Simulation summary

| formula | space group | functional | remark | ΔHf [eV atom⁻¹] |
|---|---|---|---|---|
| CuRbCs4Sb2 | R-3m, No. 166 | HSE | doubtful: it includes the strain energy of another functional's geometry | -0.4 |
| Pt2Ni6Zr | Immm, No. 71 | r²SCAN | - | -0.3 |
| Sn2Ge5Se5Te2 | Imm2 | r²SCAN | - | -0.2 |
| AgPt3Au4Al8 | P1 | AM05 | doubtful: it includes the strain energy of another functional's geometry | -0.5 |
| Hf2TiGe2 | C2/m | rev-vdW-DF2 | doubtful: it includes the strain energy of another functional's geometry | -0.6 |
| Ga4P2SbAs | Pm, No. 6 | GGA-PBEsol | - | -0.3 |
| Y2OBr2 | C2/m | r²SCAN | doubtful: it includes the strain energy of another functional's geometry | -2.6 |
| In2Ag6Au | C2/m, No. 12 | DFT-LDA | doubtful: it includes the strain energy of another functional's geometry | -0.1 |
| Y3Sb2Te | P-3m1, No. 164 | BLYP | doubtful: it includes the strain energy of another functional's geometry | -1.3 |
| Be2GeSiAs4 | I-4 | r²SCAN | - | -0.3 |
| IrRhNi2Al4 | R-3m | DFT-LDA | doubtful: it includes the strain energy of another functional's geometry | -0.8 |
| Ti12SnPb3 | Imm2 | HSE | doubtful: it includes the strain energy of another functional's geometry | -0.1 |
| Ti6PdSb | Pm-3 | PET-OMat-S (machine-learned potential) | - | -0.4 |
| TiSbSe4 | C2/m, No. 12 | r2SCAN-L | doubtful: it includes the strain energy of another functional's geometry | -0.7 |
| orthorhombic InAgS2 | - | MACE-MPA-0 (machine-learned potential) | - | -0.4 |
| MnFe2Pt8 | C2/m | vdW-DF2 | doubtful: it includes the strain energy of another functional's geometry | -0.1 |
| Ga4SeS3Te2 | Cm, No. 8 | GGA-PBEsol | - | -0.5 |
| Zn2Fr2Te3 | C2/m, No. 12 | GGA-PBEsol | - | -0.6 |
| Ga2ZnAu2La | P-3m1, No. 164 | BEEF-vdW | doubtful: it includes the strain energy of another functional's geometry | -0.5 |
| Cr2W8NbTi3Ta2 | Pm, No. 6 | HSE | doubtful: it includes the strain energy of another functional's geometry | 0.2 |
| Ru3TaSi2 | P4/mmm, No. 123 | HSE | doubtful: it includes the strain energy of another functional's geometry | -0.7 |
| Y2IrSi2 | P4/mbm | optB88-vdW | doubtful: it includes the strain energy of another functional's geometry | -1.0 |
| Pb3CdZr5 | P63/mcm, No. 193 | BEEF-vdW | - | -0.2 |
| CsRbIn2Br4 | C2 | GGA-PBEsol | - | -1.3 |